First-principles data

Q: What does DFT-r2SCAN give for Rh6SnSb in Fm-3m?
A: The absorption of a small sphere in water (400 to 700 nm) is 9.3 μm²/μm³ and the absorption of a small sphere in water (700 to 1350 nm) is 2.9 μm²/μm³.

Q: What does DFT-r2SCAN give for Y3Ir4P4 in Immm?
A: The absorption of a small sphere in water (400 to 700 nm) is 11 μm²/μm³ and the absorption of a small sphere in water (700 to 1350 nm) is 5.6 μm²/μm³.

Task: estimate the DFT-r2SCAN result for ordered Rb0.5Na0.5Hg2 in P6/mmm.
Answer: absorption of a small sphere in water (400 to 700 nm) 19 μm²/μm³ and absorption of a small sphere in water (700 to 1350 nm) 10 μm²/μm³

Task: estimate the DFT-r2SCAN result for Y3Au4Si4 in Immm.
Answer: absorption of a small sphere in water (400 to 700 nm) 16 μm²/μm³ and absorption of a small sphere in water (700 to 1350 nm) 8.0 μm²/μm³

Task: estimate the DFT-r2SCAN result for CaCuAg in P-6m2.
Answer: absorption of a small sphere in water (400 to 700 nm) 28 μm²/μm³ and absorption of a small sphere in water (700 to 1350 nm) 8.4 μm²/μm³

Q: What does DFT-r2SCAN give for RhPdGa in I4mm?
A: The absorption of a small sphere in water (400 to 700 nm) is 20 μm²/μm³ and the absorption of a small sphere in water (700 to 1350 nm) is 4.8 μm²/μm³.

Q: What does DFT-r2SCAN give for BaMg7Zn5 in Imm2?
A: The absorption of a small sphere in water (400 to 700 nm) is 9.9 μm²/μm³ and the absorption of a small sphere in water (700 to 1350 nm) is 2.3 μm²/μm³.

Task: estimate the DFT-r2SCAN result for Y5NiZn4 in P4/mmm.
Answer: absorption of a small sphere in water (400 to 700 nm) 17 μm²/μm³ and absorption of a small sphere in water (700 to 1350 nm) 8.3 μm²/μm³

Q: What does DFT-r2SCAN give for PrPd2Si in Pnma?
A: The absorption of a small sphere in water (400 to 700 nm) is 17 μm²/μm³ and the absorption of a small sphere in water (700 to 1350 nm) is 4.6 μm²/μm³.

Q: What does DFT-r2SCAN give for CaLaAg2 in Fm-3m?
A: The absorption of a small sphere in water (400 to 700 nm) is 31 μm²/μm³ and the absorption of a small sphere in water (700 to 1350 nm) is 10 μm²/μm³.

Task: estimate the DFT-r2SCAN result for La3Ag3Zn8 in Immm.
Answer: absorption of a small sphere in water (400 to 700 nm) 20 μm²/μm³ and absorption of a small sphere in water (700 to 1350 nm) 4.4 μm²/μm³

Q: What does DFT-r2SCAN give for Zr10IrSb5 in I422?
A: The absorption of a small sphere in water (400 to 700 nm) is 17 μm²/μm³ and the absorption of a small sphere in water (700 to 1350 nm) is 5.3 μm²/μm³.

Q: What does DFT-r2SCAN give for Hf3Pd12Au in P4/mmm?
A: The absorption of a small sphere in water (400 to 700 nm) is 8.8 μm²/μm³ and the absorption of a small sphere in water (700 to 1350 nm) is 3.9 μm²/μm³.

Task: estimate the DFT-r2SCAN result for CaB12 in Fm-3m.
Answer: absorption of a small sphere in water (400 to 700 nm) 9.4 μm²/μm³ and absorption of a small sphere in water (700 to 1350 nm) 3.5 μm²/μm³

Task: estimate the DFT-r2SCAN result for HfNbZn4 in F-43m.
Answer: absorption of a small sphere in water (400 to 700 nm) 15 μm²/μm³ and absorption of a small sphere in water (700 to 1350 nm) 5.1 μm²/μm³

Q: What does DFT-r2SCAN give for BaSrPdAu in Amm2?
A: The absorption of a small sphere in water (400 to 700 nm) is 25 μm²/μm³ and the absorption of a small sphere in water (700 to 1350 nm) is 8.1 μm²/μm³.